Relaxed structures from a DFT study of Ag on In's site in InAl3P4 (P-43m)

They can include metastable forms and reference structures, such as a clean host or a free molecule. Learned potentials proposed many of the starting structures, and made any amorphous part.

A periodic cell (AgAl18In5P24), relaxed in DD-RSH-CAM:
48
Lattice="-5.5794 -5.5794 5.5794 -5.5794 5.5794 5.5794 -5.5794 0 -11.1589" pbc="T T T"
P -7.089 1.497 -7.018
Al -8.403 -2.874 -5.585
In -5.632 -0.007 -5.599
Al -8.393 2.891 -5.577
P -12.579 -1.502 -4.156
P -9.68 -4.273 -4.096
P -7.079 -1.491 -4.143
P -9.712 1.505 -4.143
Al -13.865 0.03 -2.861
Al -11.151 -2.869 -2.821
Al -5.593 -2.796 -2.797
Al -8.386 0.009 -2.819
Al -2.841 -0.02 -2.849
Al -11.151 2.883 -2.827
P -9.697 -1.486 -1.495
P -4.15 -1.446 -1.475
P -15.232 -1.297 -1.505
P -7.042 1.443 -1.467
P -12.576 1.49 -1.499
P -7.004 -4.128 -1.429
P -9.695 4.128 -1.434
Al -8.368 -2.795 -0.002
In -11.138 0 -0.03
In -5.592 -0.001 0.022
Al -8.367 2.774 -0.002
P -9.735 -4.13 1.423
P -7.041 4.132 1.429
P -7.033 -1.486 1.487
P -12.583 -1.441 1.469
P -1.502 -1.292 1.496
P -9.693 1.444 1.465
P -4.158 1.492 1.491
Al -5.585 -2.872 2.817
Al -11.145 -2.796 2.791
Al -13.896 -0.021 2.844
Al -8.347 0.008 2.812
Al -5.583 2.884 2.818
Al -2.87 0.034 2.854
P -7.061 -4.277 4.097
P -9.658 -1.489 4.133
P -4.156 -1.502 4.148
P -7.025 1.508 4.136
Al -8.334 -2.87 5.575
In -11.104 -0.006 5.588
In -5.579 0.014 5.574
Al -8.341 2.888 5.574
Ag -5.575 5.55 5.576
P -9.649 1.494 7.015

A periodic cell (AgAl18In5P24), relaxed in DD-RSH-CAM:
48
Lattice="-5.5794 -5.5794 5.5794 -5.5794 5.5794 5.5794 -5.5794 0 -11.1589" pbc="T T T"
P -7.046 1.454 -7.033
Al -8.356 -2.8 -5.618
In -5.583 -0.008 -5.589
Al -8.359 2.821 -5.584
P -9.66 -4.157 -4.157
P -7.049 -1.461 -4.139
P -9.701 1.48 -4.14
Al -11.172 -2.834 -2.829
Al -13.913 0.014 -2.803
Al -8.379 0.005 -2.805
Al -2.808 -0.018 -2.788
Al -5.57 2.783 -2.782
Al -11.159 2.855 -2.848
P -7.034 -4.128 -1.464
P -9.7 -1.488 -1.488
P -4.148 -1.464 -1.462
P -7.042 1.446 -1.453
P -12.576 1.482 -1.494
P -9.697 4.124 -1.466
P -15.224 -1.379 -1.439
Al -8.368 -2.799 -0.002
In -11.146 -0.004 -0.029
In -5.584 -0.003 0.02
Al -8.367 2.793 -0.002
P -1.509 -1.377 1.434
P -9.703 -4.129 1.457
P -12.585 -1.46 1.454
P -7.032 -1.485 1.479
P -9.693 1.446 1.45
P -4.159 1.484 1.489
P -7.038 4.129 1.46
Al -5.567 -2.835 2.823
Al -13.928 -0.021 2.782
Al -8.355 0.004 2.799
Al -2.823 0.014 2.796
Al -11.169 2.784 2.775
Al -5.578 2.857 2.841
P -9.687 -1.462 4.13
P -4.136 -1.46 4.129
P -7.037 1.481 4.134
P -7.078 -4.158 4.155
Al -8.38 -2.798 5.609
In -11.15 -0.007 5.579
In -5.578 0.014 5.574
Al -8.375 2.82 5.581
Ag -5.577 5.538 5.575
P -7.02 -1.457 7.022
P -9.692 1.454 7.029

A periodic cell (AgAl18In5P24, charge +2), relaxed in DD-RSH-CAM:
48
Lattice="-5.5794 -5.5794 5.5794 -5.5794 5.5794 5.5794 -5.5794 0 -11.1589" pbc="T T T"
P -7.05 1.454 -7.026
Al -8.339 -2.794 -5.667
In -5.579 -0.023 -5.572
Al -8.331 2.81 -5.55
P -9.658 -4.204 -4.216
P -7.074 -1.48 -4.148
P -9.701 1.481 -4.149
Al -11.121 2.878 -2.871
Al -11.202 -2.861 -2.849
Al -2.844 -0.086 -2.785
Al -8.384 -0.005 -2.815
Al -5.573 2.761 -2.772
P -7.07 -4.136 -1.496
P -9.697 -1.524 -1.526
P -4.211 -1.473 -1.462
P -15.163 -1.344 -1.45
P -7.05 1.431 -1.451
P -12.571 1.505 -1.545
P -9.699 4.125 -1.459
In -11.142 -0.007 -0.072
Al -8.381 -2.82 -0.009
Al -8.377 2.766 -0.007
In -5.616 -0.007 0.051
P -12.549 -1.469 1.443
P -1.601 -1.343 1.435
P -9.707 1.43 1.435
P -7.055 4.135 1.44
P -9.692 -4.137 1.478
P -7.058 -1.524 1.507
P -4.189 1.507 1.525
Al -5.562 -2.862 2.835
Al -13.917 -0.089 2.767
Al -8.372 -0.004 2.796
Al -2.881 0.049 2.844
Al -11.19 2.76 2.751
Al -5.641 2.878 2.851
P -9.684 -1.48 4.124
P -4.161 -1.471 4.13
P -7.057 1.481 4.133
P -7.111 -4.207 4.207
In -11.172 -0.019 5.548
Al -8.427 2.809 5.534
Al -8.419 -2.789 5.648
In -5.587 0.029 5.568
Ag -5.59 5.42 5.567
P -7.014 -1.466 7.009
P -9.71 1.455 7.018
Al -8.297 0.044 8.298

A periodic cell (AgAl18In5P24, charge +2), relaxed in DD-RSH-CAM:
48
Lattice="-5.5794 -5.5794 5.5794 -5.5794 5.5794 5.5794 -5.5794 0 -11.1589" pbc="T T T"
P -7.056 1.468 -7.029
Al -8.355 -2.8 -5.65
In -5.596 -0.022 -5.585
Al -8.354 2.81 -5.537
P -9.657 -4.166 -4.127
P -7.067 -1.489 -4.142
P -9.699 1.452 -4.147
Al -11.199 -2.817 -2.812
Al -2.851 -0.059 -2.812
Al -8.374 -0.014 -2.811
Al -11.089 2.823 -2.825
Al -5.58 2.761 -2.78
P -7.045 -4.139 -1.473
P -9.689 -1.507 -1.503
P -4.187 -1.463 -1.464
P -15.234 -1.423 -1.488
P -7.053 1.432 -1.459
P -12.583 1.486 -1.517
P -9.695 4.13 -1.456
Al -8.379 -2.826 -0.008
In -11.132 -0.013 -0.048
In -5.619 -0.011 0.027
Al -8.378 2.767 -0.009
P -12.568 -1.459 1.444
P -9.703 1.435 1.445
P -7.064 4.134 1.436
P -9.717 -4.14 1.454
P -7.064 -1.502 1.482
P -1.526 -1.426 1.477
P -4.177 1.488 1.504
Al -5.562 -2.819 2.792
Al -13.907 -0.062 2.793
Al -8.384 -0.015 2.792
Al -2.848 0.054 2.825
Al -11.183 2.761 2.76
Al -5.673 2.827 2.808
P -7.107 -4.164 4.113
P -9.693 -1.49 4.121
P -4.145 -1.47 4.118
P -7.061 1.451 4.129
Al -8.402 2.809 5.52
Al -8.405 -2.798 5.63
In -11.16 -0.021 5.562
In -5.589 0.009 5.57
Ag -5.591 5.549 5.571
P -7.037 -1.466 7.022
P -9.704 1.466 7.012
Al -8.33 0.055 8.317

A periodic cell (AgAl18In5P24, charge +1, net moment 1 μB), relaxed in DD-RSH-CAM with forces of up to 0.16 eV/Å left:
48
Lattice="-5.5794 -5.5794 5.5794 -5.5794 5.5794 5.5794 -5.5794 0 -11.1589" pbc="T T T"
P -7.046 1.48 -7.027
Al -8.367 -2.786 -5.62
In -5.581 0.006 -5.583
Al -8.371 2.83 -5.569
P -9.707 -4.129 -4.147
P -7.052 -1.457 -4.145
P -9.693 1.469 -4.14
Al -11.191 -2.792 -2.813
Al -8.365 0.007 -2.804
Al -2.795 -0.026 -2.802
Al -11.107 2.815 -2.804
P -7.047 -4.119 -1.481
P -9.7 -1.47 -1.494
P -4.15 -1.45 -1.478
P -12.599 1.484 -1.491
P -7.032 1.458 -1.464
P -9.691 4.141 -1.456
Al -8.37 -2.79 -0.016
In -11.144 0.003 -0.028
In -5.588 0.001 0.004
Al -8.365 2.788 -0.011
P -12.591 -1.446 1.447
P -9.7 1.459 1.443
P -7.037 4.141 1.431
P -9.689 -4.119 1.454
P -7.038 -1.474 1.464
P -1.535 -1.459 1.505
P -4.148 1.487 1.467
Al -11.146 -2.791 2.786
Al -5.55 -2.792 2.788
Al -13.942 -0.018 2.768
Al -8.366 0.004 2.778
Al -2.825 0.059 2.812
Al -11.175 2.787 2.762
Al -5.608 2.835 2.792
P -7.042 -4.133 4.125
P -9.677 -1.466 4.116
P -4.128 -1.443 4.12
P -7.038 1.47 4.109
In -11.155 0.003 5.548
Al -8.384 2.806 5.523
Al -8.367 -2.785 5.61
In -5.585 0.023 5.571
Ag -5.589 5.504 5.586
P -7.035 -1.436 7.027
P -9.697 1.474 7.01
Al -8.355 0.04 8.343
P -9.682 -1.409 9.678

A periodic cell (AgAl18In5P24, charge +1, net moment 3 μB), relaxed in DD-RSH-CAM:
48
Lattice="-5.5794 -5.5794 5.5794 -5.5794 5.5794 5.5794 -5.5794 0 -11.1589" pbc="T T T"
P -7.047 1.475 -7.026
Al -8.364 -2.778 -5.623
In -5.576 0.006 -5.581
Al -8.377 2.8 -5.548
P -9.704 -4.104 -4.131
P -7.046 -1.459 -4.14
P -9.696 1.446 -4.124
Al -11.196 -2.778 -2.796
Al -8.361 -0.004 -2.794
Al -2.79 -0.016 -2.799
Al -11.12 2.803 -2.807
P -7.044 -4.119 -1.48
P -9.7 -1.467 -1.478
P -4.137 -1.449 -1.471
P -12.604 1.479 -1.485
P -7.036 1.462 -1.464
P -9.7 4.134 -1.462
Al -8.369 -2.794 -0.014
In -11.152 0.002 -0.022
In -5.589 0.003 -0.004
Al -8.369 2.793 -0.011
P -12.603 -1.45 1.447
P -9.702 1.46 1.441
P -7.038 4.138 1.436
P -9.692 -4.116 1.456
P -7.041 -1.466 1.455
P -1.464 -1.452 1.453
P -4.14 1.479 1.464
Al -11.154 -2.791 2.785
Al -5.551 -2.777 2.777
Al -13.948 -0.017 2.774
Al -8.379 -0.004 2.773
Al -2.792 0.042 2.784
Al -11.166 2.789 2.768
Al -5.629 2.801 2.786
P -7.042 -4.103 4.112
P -9.692 -1.466 4.114
P -4.114 -1.44 4.104
P -7.051 1.448 4.109
Al -8.368 2.804 5.533
Ag -5.58 -5.571 5.569
Al -8.374 -2.775 5.605
In -11.155 0.003 5.554
In -5.579 0.014 5.566
P -7.045 -1.432 7.036
P -9.699 1.478 7.012
Al -8.373 0.045 8.355
P -9.703 -1.453 9.69
